When Al_As in Ba4AsSe2 (space group Cmcm, orthorhombic) (doped with 25% aluminum) is calculated with HSE06 hybrid DFT, the electronic density of states near the Fermi level (within about 0.4 eV) is 0.465 states/eV per atom.
We ran HSEsol on a neutral Si vacancy (site 3 of 3) in TiRu6Si5 (space group C2/m) (36-atom cell) and found that its electronic density of states near the Fermi level (within about 0.4 eV) is 0.153 states/eV per atom.
We ran r2SCAN+rVV10 on MgHfNi (space group P-62m, hexagonal) and found that its electronic density of states near the Fermi level (within about 0.4 eV) is 0.747 states/eV per atom.
We ran PBEsol+D3(BJ) on Ge substituting for S in Cu3AsS4 (space group P-43m) (1 in 16) (remark: doubtful: the average over energy may be far from the value at the Fermi level itself, and can even change the other way) and found that its electronic density of states near the Fermi level (within about 0.4 eV) is 0.382 states/eV per atom.
When Cu substituting for Ir in VIr3 (space group Pm-3m) (1 in 24) is calculated with r2SCAN+D3(BJ)-ATM+SOC, the electronic density of states near the Fermi level (within about 0.4 eV) is 0.659 states/eV per atom.
We ran r2SCAN meta-GGA on TiNb5Rh4Cu4Al2 (space group Fmm2, orthorhombic) and found that its electronic density of states near the Fermi level (within about 0.4 eV) is 0.701 states/eV per atom and its enthalpy of mixing ΔH_mix from the Pmm2 end members Ti3Rh2Cu2Al and Nb3Rh2Cu2Al is -2.699 meV atom⁻¹.
When a neutral Cu vacancy in V3PdCu (space group I4mm) (25-atom cell) is calculated with DFT (PBEsol), the electronic density of states near the Fermi level (within about 0.4 eV) is 0.936 states/eV per atom.
We ran HSEsol on Hf2CSn (space group R-3m, rhombohedral) and found that its electronic density of states near the Fermi level (within about 0.4 eV) is 0.372 states/eV per atom.
We ran DFT (PBEsol) on neutral V_P (site 2 of 3) in La2Rh3ZnP4 (space group P-4m2, tetragonal) (supercell of 30 atoms) and found that its electronic density of states near the Fermi level (within about 0.4 eV) is 0.414 states/eV per atom.
We ran mBEEF on In_Sc in ScCoBN (space group P4/nmm, tetragonal) (1-in-8 replacement) and found that its electronic density of states near the Fermi level (within about 0.4 eV) is 0.279 states/eV per atom.
When neutral Au_Fe in Sc2FeAu (space group P4/mmm, tetragonal) (supercell of 32 atoms) is calculated with DFT-LDA, the electronic density of states near the Fermi level (within about 0.4 eV) is 0.689 states/eV per atom.
When Zn_Ag in AgCu3 (space group P4/mmm, tetragonal) (doped with 12.5% zinc) is calculated with rev-vdW-DF2, the electronic density of states near the Fermi level (within about 0.4 eV) is 0.274 states/eV per atom.
When IrPd3Ge2Si2 (space group Pm, monoclinic) is calculated with DFT-LDA, the electronic density of states near the Fermi level (within about 0.4 eV) is 0.268 states/eV per atom.
We ran r2SCAN meta-GGA on Zr substituting for Ca in CaLaAl2Si2 (space group P-3m1) (1 in 4) and found that its electronic density of states near the Fermi level (within about 0.4 eV) is 0.345 states/eV per atom.
We ran r2SCAN+SOC on neutral H_i in PdCu2 (space group I4/mmm, tetragonal) (supercell of 27 atoms) and found that its electronic density of states near the Fermi level (within about 0.4 eV) is 0.265 states/eV per atom.
We ran r2SCAN meta-GGA on ZrSc15Pt8Zn4 (space group R3m, rhombohedral) and found that its electronic density of states near the Fermi level (within about 0.4 eV) is 0.642 states/eV per atom.
We ran mBEEF on Pt13Ag3 (space group P-6m2, hexagonal) and found that its electronic density of states near the Fermi level (within about 0.4 eV) is 1.041 states/eV per atom.
We ran rVV10 on neutral V_Hf (next to 6 Se) in Hf3Ti2S2Se8 (space group C2/m, monoclinic) (supercell of 45 atoms) (remark: doubtful: the cell, or its vacuum, may be too small for this result) and found that its electronic density of states near the Fermi level (within about 0.4 eV) is 0.212 states/eV per atom.
We ran DFT-LDA on neutral Al_Zn (next to 2 Al, 2 Mo and 6 Zn) in Mo2Zn9Al3 (space group P-3m1, trigonal) (supercell of 42 atoms) and found that its electronic density of states near the Fermi level (within about 0.4 eV) is 0.292 states/eV per atom.
When Ca2MgZn3 (space group P63/mmc) is calculated with r2SCAN meta-GGA, the electronic density of states near the Fermi level (within about 0.4 eV) is 0.505 states/eV per atom.
We ran DFT (PBEsol) on Pb substituting for Mo in TiWMo2Co12 (space group P-6m2) (1 in 6) and found that its electronic density of states near the Fermi level (within about 0.4 eV) is 1.040 states/eV per atom.
When Sc2ZrTi3Nb2C8 (space group C2/m) is calculated with HSE06 hybrid DFT, the electronic density of states near the Fermi level (within about 0.4 eV) is 0.122 states/eV per atom and the enthalpy of mixing ΔH_mix from the Imma end members ScZr2NbC4 and ScTi2NbC4 is 28.70 meV atom⁻¹.
When substitutional vanadium on the niobium site in NbRu2Al (space group Fm-3m, cubic) (1-in-8 replacement) is calculated with r2SCAN+rVV10, the electronic density of states near the Fermi level (within about 0.4 eV) is 0.088 states/eV per atom.
When Nb_In in Ti2InN MAX phase (1-in-8 replacement) is calculated with r2SCAN+D3(BJ), the electronic density of states near the Fermi level (within about 0.4 eV) is 0.524 states/eV per atom.
We ran r2SCAN meta-GGA on neutral V_La (site 2 of 2) in La2YSc (space group Cm, monoclinic) (supercell of 36 atoms) and found that its electronic density of states near the Fermi level (within about 0.4 eV) is 1.349 states/eV per atom.
When Sb_Si (4-fold site) in Ca2Ni4AlSi3 (space group C222, orthorhombic) (1-in-9 replacement) is calculated with OFR2, the electronic density of states near the Fermi level (within about 0.4 eV) is 0.596 states/eV per atom.
When Nb_Pd in Pd2In3 (space group P-3m1, trigonal) (doped with 8.33% niobium) is calculated with r2SCAN meta-GGA, the electronic density of states near the Fermi level (within about 0.4 eV) is 0.357 states/eV per atom.
We ran mBEEF on In_Sb in Hf4SbAs2P (space group P-6m2, hexagonal) (1-in-4 replacement) and found that its electronic density of states near the Fermi level (within about 0.4 eV) is 0.356 states/eV per atom.
We ran DFT (PBEsol) on Cu_Mn in MoMnFeAl (space group F-43m, cubic) (1-in-8 replacement) and found that its electronic density of states near the Fermi level (within about 0.4 eV) is 0.595 states/eV per atom.
We ran DFT-LDA on TaSn3S6Se2 (space group Pm) and found that its electronic density of states near the Fermi level (within about 0.4 eV) is 0.185 states/eV per atom.
We ran HSEsol on Cd substituting for Sc (next to 2 In, 2 Mg and 8 Sc) in MgSc6In (space group P4/mmm) (1 in 24) and found that its electronic density of states near the Fermi level (within about 0.4 eV) is 1.001 states/eV per atom.
When neutral Vac_Nb in Nb2V3Al (space group R-3m, rhombohedral) (supercell of 24 atoms) is calculated with r2SCAN+rVV10, the electronic density of states near the Fermi level (within about 0.4 eV) is 1.021 states/eV per atom.